Simulation summary

1. freestanding Hf<sub>0.5</sub>Zr<sub>0.5</sub>O<sub>2</sub> membrane with (112) faces and 8 cation layers, derived from the tetragonal P42/nmc polymorph, indexed with a = 3.6 Å, b = 3.6 Å, c = 5.2 Å, alternating Hf/Zr planes, -1.5% in-plane biaxial strain, unpassivated: r²SCAN+rVV10 (remark: not checked against measurements) ECoN in cation layer 1 from the surface (mean of both sides) 5.3, ECoN in cation layer 2 from the surface (mean of both sides) 6.1, ECoN in cation layer 3 from the surface (mean of both sides) 6.7, ECoN in cation layer 4 from the surface (mean of both sides) 6.3